Compound  Space group  Case  Theory  Remark  Result  observed
berndtite (tin(IV) sulfide)  P-3m1, No. 164  2D form, 2 layers  PET-OMAD-S+D3(BJ) (machine-learned potential)  -  cleavage energy E_cl 0.52 J/m^2  -
SnMoS4  P-6m2, No. 187  chlorine substituting for sulfur (next to 3 Sn), 6.25% Cl  r2SCAN+D3(BJ)  -  lattice parameter along the a axis 3.364 Å; cell length c 12.45 Å; average bond length at the dopant site (3 nearest neighbors) 2.792 Å; volume change per atom 1.448 %  -
BiSbTe3  -  2D form  hybrid DFT (HSE06)  -  E_vac − E_VBM 5.55 eV  -
ordered WSe1.75Te0.25  P3m1, No. 156  neutral native selenium interstitial, 36-atom cell, from the pure elements  DFT (r2SCAN)  doubtful: it includes the strain energy of another functional's geometry  defect formation energy 2.93 eV  -
Ta2N (tantalum heminitride)  P-3m1, No. 164  -  DFT-LDA  doubtful: it includes the strain energy of another functional's geometry  E_form -1.06 eV/atom  Ta2N (phase not stated): formation enthalpy = -65 kcal/mol (298 K)
Hg3Zn2Te5  Imm2  -  Stillinger-Weber (force field)  -  Debye temperature from elastic constants 161.6 K  -
orthorhombic magnesium germanium nitride(100) surface  Pna2_1, No. 33  5.6 Å film  DFT (PBE)  -  average distance from each atom to its closest neighbor 1.838 Å; film thickness t from the outermost nuclear positions 3.797 Å; shortest interatomic distance 1.777 Å  -
In3GaAlSb5  R3m  (11-20) surface, 4.5 Å film  DFT (r2SCAN)  -  specific surface energy 0.39 J/m^2  -
LiAg2  P2/m, No. 10  neutral silver vacancy (next to 10 Ag and 2 Li), 24-atom cell, Li-rich  BLYP  doubtful: it includes the strain energy of another functional's geometry  defect formation energy -0.18 eV  -
ordered Mg0.5Hg0.5S(11-20) surface  R3m, No. 160  8.3 Å film  HSE06@PBE  -  E_vac − E_VBM 6.77 eV  -
Co2NiSi6  P-3m1, No. 164  neutral interstitial hydrogen, 36-atom cell  RPBE  -  mean density of states in a window of roughly ±0.4 eV centred on E_F 0.210 states/eV per atom  -
FeNiHf2O6  R3, No. 146  -  DFT (PBE)  -  total magnetic moment per atom 0.60 μB per atom  -
PbSn4Se5(100) surface  I4/mmm, No. 139  6.3 Å film  DFT-LDA  -  calculated band gap E_g 0.00 eV  -
Ba2SrTi3O9  Pmm2, No. 25  neutral oxygen vacancy (site 1 of 6), 30-atom cell, from the pure elements  DFT (PBE)  -  defect formation energy 5.36 eV  -
HfZrO4  P-4m2  neutral Cu interstitial, 24-atom cell  DFT (r2SCAN)  -  net spin magnetization integrated over the cell 0.969 Bohr magnetons; largest on-site spin moment 0.159 Bohr magnetons  -
PbS  -  (001) film, about 15 Å thick, with Sn for the outermost Pb  DFT (r2SCAN)  -  E_vac − E_VBM 4.59 eV  -